Calculated properties

compound, space group, case, method, remark, result
bixbyite In2O3, -, "Cu_In defect, on the In site with 6 O neighbours at a mean 2.18 Å, net spin 2 μB at charge 0 and 1 μB at charge -1, in a metastable form at charge -1", DFT-r2SCAN, one charge would lose its carrier to a band; such energies were too low in their lab check, vertical absorption energy for exciting an electron from the defect at charge -1 to the conduction band 0.79 eV
InGaZnO4, P2/m, "vanadium (V, which isn't a vacancy) on Ga's site, with its cations ordered, net spin 0 μB at charge +2 and 1 μB at charge +1", DFT-r2SCAN, such energies were too low in their lab check, "vertical absorption energy for exciting an electron from the defect at charge +1 to the conduction band 1.64 eV; vertical optical emission energy, defect to valence band, charge +1 before capture 0.15 eV"